Simulation summary

Task: estimate the r2SCAN meta-GGA result for ZrTa₅C₃ in P3m1.
Answer: electronic density of states near the Fermi level (within about 0.2 eV) 0.397 states/eV per atom

Task: estimate the OFR2 result for Ta3W4Mo in Pmm2.
Answer: electronic density of states near the Fermi level (within about 0.2 eV) 0.805 states/eV per atom